{"formula": "ScSnSe3", "sg": "P-31m", "xc": "r2SCAN+rVV10", "magnetic moment per atom [μB/atom]": 0.00}
{"formula": "Mg4 P10 Te1", "sg": "F-43m", "xc": "r2SCAN", "magnetic moment per atom [μB/atom]": 0.00}
{"formula": "Mo1 Se1 Te1", "sg": "R3m", "xc": "optB88-vdW", "magnetic moment per atom [μB/atom]": 0.00}
{"formula": "Ba3 Ni2", "sg": "P-6m2", "xc": "r2SCAN", "magnetic moment per atom [μB/atom]": 0.27}
{"formula": "Sc1 Zn2", "sg": "P63/mmc", "xc": "PBEsol", "magnetic moment per atom [μB/atom]": 0.00}
{"formula": "As2 Hg1 Sn1", "sg": "I-42d", "xc": "r2SCAN", "magnetic moment per atom [μB/atom]": 0.00}
{"formula": "Ba1 Cs1 O20 Rb5 Si8", "sg": "Pm", "xc": "r2SCAN", "magnetic moment per atom [μB/atom]": 0.00}
{"formula": "fluorite-type PtIn2", "xc": "r2SCAN", "magnetic moment per atom [μB/atom]": 0.00}